First-principles data

LDA predicts that Ca-alloyed SrTiO3 perovskite with 4 Ca on the Sr sublattice per 8 formula units (one quasi-random cell, (001) film at -2% biaxial strain, space group P42mc, pseudocubic axes a ≤ b) (remark: not checked against measurements; the perovskite cell's tilts and polarity may come from its cation order; for one orientation of the dopants; omits the quantum motion that keeps real SrTiO3 non-polar; includes local shifts around the defects) has an average polar displacement of Ti along a of 0.000 Å, a mean polar displacement Δ_Ti along b of 0.000 Å and a mean Ti polar displacement ⟨uc⟩ of 0.199 Å.
r2SCAN+rVV10 predicts that perovskite SrTiO3:La,Al (1 La_Sr + 1 Al_Ti per 4 f.u.) (energetically most favorable arrangement found, (001) epilayer at +2% biaxial strain, P1 space group, pseudocubic frame with a ≤ b) (remark: not checked against measurements; functionals disagree on how polar it is; for one orientation of the dopants; omits the quantum motion that keeps real SrTiO3 non-polar; includes local shifts around the defects) has an average polar displacement of Ti along a of 0.054 Å, a mean polar displacement Δ_Ti along b of 0.029 Å and a mean Ti polar displacement ⟨uc⟩ of 0.007 Å.
LDA gives rutile TiO2 with 1 Be for Ti and 2 interstitial H in 16 formula units (lowest arrangement found, stress-free, space group P1, the ideal rutile cell's axes a ≤ b) (remark: not checked against measurements; the rutile cell is partly reconstructed; the rutile cell can't hold a distortion that may lower it; undoped rutile TiO2 comes out much too soft; includes local shifts around the defects) an average polar displacement of Ti along a of 0.005 Å, a mean polar displacement Δ_Ti along b of 0.021 Å and a mean Ti polar displacement ⟨uc⟩ of 0.037 Å.
LDA predicts that perovskite SrTiO3:Y,Al (4 Y_Sr + 4 Al_Ti per 8 f.u.) (single SQS, zero stress, space group P1, pseudocubic axes with a ≤ b ≤ c) (remark: not checked against measurements; omits the quantum motion that keeps real SrTiO3 non-polar; includes local shifts around the defects) has an average polar displacement of Ti along a of 0.006 Å, a mean polar displacement Δ_Ti along b of 0.006 Å and a mean Ti polar displacement ⟨uc⟩ of 0.015 Å.
r2SCAN+rVV10 predicts that anatase TiO2 co-doped with 1 Nd and 1 Ta on Ti sites per 8 formula units (minimum-energy configuration among those examined, symmetry P1, at zero applied stress, ideal anatase axes ordered a ≤ b) (remark: not checked against measurements; includes local shifts around the defects) has an average polar displacement of Ti along a of 0.026 Å, a mean polar displacement Δ_Ti along b of 0.003 Å and a mean Ti polar displacement ⟨uc⟩ of 0.075 Å.
GGA-PBEsol gives rutile TiO2 with 1 Ti replaced by Hf in a supercell of 8 formula units (coherent (110) epitaxy on SnO2, film space group P1, axes as in ideal rutile, chosen so that a ≤ b) (remark: not checked against measurements; functionals give different space groups; for one orientation of the dopants; undoped rutile TiO2 comes out much too soft; includes local shifts around the defects) an average polar displacement of Ti along a of 0.019 Å, a mean polar displacement Δ_Ti along b of 0.029 Å and a mean Ti polar displacement ⟨uc⟩ of 0.145 Å.
GGA-PBEsol gives rutile TiO2 with 1 Ti replaced by Si in a supercell of 8 formula units ((001) layer, +2% equibiaxial strain, C2 space group, rutile aristotype axes a ≤ b) (remark: not checked against measurements; functionals disagree on how polar it is; undoped rutile TiO2 comes out much too soft; includes local shifts around the defects) an average polar displacement of Ti along a of 0.002 Å, a mean polar displacement Δ_Ti along b of 0.002 Å and a mean Ti polar displacement ⟨uc⟩ of 0.000 Å.
GGA-PBEsol predicts that rutile TiO2 ((111) film strained 50% of the way to the lattice of SnO2, space group Cc, the ideal rutile cell's axes a ≤ b) (remark: not checked against measurements; undoped rutile TiO2 comes out much too soft) has an average polar displacement of Ti along a of 0.051 Å, a mean polar displacement Δ_Ti along b of 0.051 Å and a mean Ti polar displacement ⟨uc⟩ of 0.072 Å.
GGA-PBEsol predicts that a rutile cell of 8 TiO2 formula units with substitution of 2 In for Ti and 2 F for O (lowest arrangement found, stress-free, space group Amm2, the ideal rutile cell's axes a ≤ b) (remark: not checked against measurements; undoped rutile TiO2 comes out much too soft; includes local shifts around the defects) has an average polar displacement of Ti along a of 0.053 Å, a mean polar displacement Δ_Ti along b of 0.053 Å, a mean Ti polar displacement ⟨uc⟩ of 0.000 Å and a point-charge polarization with formal ionic charges of 7.9 μC/cm2.
r2SCAN+rVV10 gives rutile TiO2 with 2 Ti replaced by Al and 1 oxygen vacancy in a supercell of 8 formula units (coherent (110) epitaxy on RuO2, most stable of the configurations tested, Cm, axes in the ideal rutile setting with a ≤ b) (remark: not checked against measurements; undoped rutile TiO2 comes out much too soft; includes local shifts around the defects) an average polar displacement of Ti along a of 0.035 Å, a mean polar displacement Δ_Ti along b of 0.035 Å and a mean Ti polar displacement ⟨uc⟩ of 0.107 Å.
GGA-PBEsol predicts that (Al, Ta) co-doped rutile TiO2 with 1 Al and 1 Ta on Ti sites in 8 formula units (most stable ordering identified (Cm), optimized at zero stress, undistorted rutile axes labeled so that a ≤ b) (remark: not checked against measurements; undoped rutile TiO2 comes out much too soft; includes local shifts around the defects) has an average polar displacement of Ti along a of 0.024 Å, a mean polar displacement Δ_Ti along b of 0.024 Å and a mean Ti polar displacement ⟨uc⟩ of 0.036 Å.
LDA predicts that perovskite SrTiO3 with 3 Ba for Sr in 4 formula units (lowest arrangement found, (001) film at +2% biaxial strain, space group Pmm2, pseudocubic axes a ≤ b) (remark: not checked against measurements; for one orientation of the dopants; omits the quantum motion that keeps real SrTiO3 non-polar; includes local shifts around the defects) has an average polar displacement of Ti along a of 0.129 Å, a mean polar displacement Δ_Ti along b of 0.129 Å and a mean Ti polar displacement ⟨uc⟩ of 0.000 Å.
GGA-PBEsol predicts that Ca-alloyed SrTiO3 perovskite with 6 Ca on the Sr sublattice per 8 formula units (single SQS realization in space group P42mc, no external stress, a ≤ b ≤ c in the pseudocubic frame) (remark: not checked against measurements; the perovskite cell's tilts and polarity may come from its cation order; omits the quantum motion that keeps real SrTiO3 non-polar; includes local shifts around the defects) has an average polar displacement of Ti along a of 0.000 Å, a mean polar displacement Δ_Ti along b of 0.000 Å and a mean Ti polar displacement ⟨uc⟩ of 0.142 Å.
r2SCAN+rVV10 predicts that an anatase TiO2 supercell of 8 formula units with 1 Ti replaced by B and 1 H added interstitially (minimum-energy configuration among those examined, symmetry P1, at zero applied stress, ideal anatase axes ordered a ≤ b) (remark: not checked against measurements; includes local shifts around the defects) has an average polar displacement of Ti along a of 0.010 Å, a mean polar displacement Δ_Ti along b of 0.005 Å and a mean Ti polar displacement ⟨uc⟩ of 0.040 Å.
LDA gives La-substituted CaTiO3 perovskite (2 La replacing Ca, 1 Ca vacancy, 8-f.u. cell) (lowest arrangement found, stress-free, space group Pmm2, pseudocubic axes a ≤ b ≤ c) (remark: not checked against measurements; the perovskite cell's tilts and polarity may come from its cation order; includes local shifts around the defects) an average polar displacement of Ti along a of 0.000 Å, a mean polar displacement Δ_Ti along b of 0.000 Å and a mean Ti polar displacement ⟨uc⟩ of 0.127 Å.
GGA-PBEsol gives an anatase TiO2 supercell of 8 formula units with 1 Ti replaced by Ca and 2 H added interstitially (minimum-energy configuration among those examined, symmetry P1, at zero applied stress, ideal anatase axes ordered a ≤ b) (remark: not checked against measurements; includes local shifts around the defects) an average polar displacement of Ti along a of 0.003 Å, a mean polar displacement Δ_Ti along b of 0.039 Å and a mean Ti polar displacement ⟨uc⟩ of 0.045 Å.
GGA-PBEsol predicts that anatase TiO2 with 1 Y for Ti and 1 Cl for O in 8 formula units (lowest arrangement found, stress-free, space group P1, the ideal anatase cell's axes a ≤ b) (remark: not checked against measurements; functionals give different space groups; includes local shifts around the defects) has an average polar displacement of Ti along a of 0.052 Å, a mean polar displacement Δ_Ti along b of 0.015 Å and a mean Ti polar displacement ⟨uc⟩ of 0.013 Å.
GGA-PBEsol gives rutile TiO2 with 2 Ti replaced by Sc and 1 oxygen vacancy in a supercell of 8 formula units (coherent (110) epitaxy on SnO2, most stable of the configurations tested, Cm, axes in the ideal rutile setting with a ≤ b) (remark: not checked against measurements; for one orientation of the dopants; undoped rutile TiO2 comes out much too soft; includes local shifts around the defects) an average polar displacement of Ti along a of 0.031 Å, a mean polar displacement Δ_Ti along b of 0.020 Å and a mean Ti polar displacement ⟨uc⟩ of 0.000 Å.
r2SCAN+rVV10 gives perovskite SrTiO3:La,Ga (1 La_Sr + 1 Ga_Ti per 8 f.u.) (single SQS, zero stress, space group P1, pseudocubic axes with a ≤ b ≤ c) (remark: not checked against measurements; functionals disagree on how polar it is; its symmetry isn't settled; omits the quantum motion that keeps real SrTiO3 non-polar; includes local shifts around the defects) an average polar displacement of Ti along a of 0.004 Å, a mean polar displacement Δ_Ti along b of 0.014 Å and a mean Ti polar displacement ⟨uc⟩ of 0.014 Å.
r2SCAN+rVV10 gives Nd-doped anatase TiO2 with 2 Nd substituting for Ti and 1 oxygen vacancy per 16 formula units (minimum-energy configuration among those examined, symmetry P1, at zero applied stress, ideal anatase axes ordered a ≤ b) (remark: not checked against measurements; includes local shifts around the defects) an average polar displacement of Ti along a of 0.020 Å, a mean polar displacement Δ_Ti along b of 0.009 Å and a mean Ti polar displacement ⟨uc⟩ of 0.044 Å.
GGA-PBEsol gives Sr-doped anatase TiO2 with 1 Sr substituting for Ti and 1 oxygen vacancy per 8 formula units (minimum-energy configuration among those examined, symmetry P1, at zero applied stress, ideal anatase axes ordered a ≤ b) (remark: not checked against measurements; the anatase cell is probably only metastable; the anatase cell is partly reconstructed; includes local shifts around the defects) an average polar displacement of Ti along a of 0.088 Å, a mean polar displacement Δ_Ti along b of 0.097 Å, a mean Ti polar displacement ⟨uc⟩ of 0.163 Å and a point-charge polarization with formal ionic charges of 31.7 μC/cm2.
GGA-PBEsol predicts that a rutile cell of 8 TiO2 formula units with substitution of 1 V for Ti and 1 N for O (most stable ordering identified (Cm), optimized at zero stress, undistorted rutile axes labeled so that a ≤ b) (remark: not checked against measurements; undoped rutile TiO2 comes out much too soft; includes local shifts around the defects) has an average polar displacement of Ti along a of 0.006 Å, a mean polar displacement Δ_Ti along b of 0.006 Å and a mean Ti polar displacement ⟨uc⟩ of 0.084 Å.
GGA-PBEsol gives anatase TiO2 with 1 Al for Ti and 1 Sb for Ti in 16 formula units (lowest arrangement found, stress-free, space group Pmm2, the ideal anatase cell's axes a ≤ b) (remark: not checked against measurements; includes local shifts around the defects) an average polar displacement of Ti along a of 0.000 Å, a mean polar displacement Δ_Ti along b of 0.000 Å, a mean Ti polar displacement ⟨uc⟩ of 0.007 Å and a point-charge polarization with formal ionic charges of 0.6 μC/cm2.
LDA gives Ruddlesden-Popper Ba3Ti2O7 ((001) film at 0% biaxial strain, space group Fmm2, the ideal Ruddlesden-Popper cell's axes a ≤ b) (remark: not checked against measurements; functionals disagree on how polar it is) an average polar displacement of Ti along a of 0.039 Å, a mean polar displacement Δ_Ti along b of 0.039 Å and a mean Ti polar displacement ⟨uc⟩ of 0.000 Å.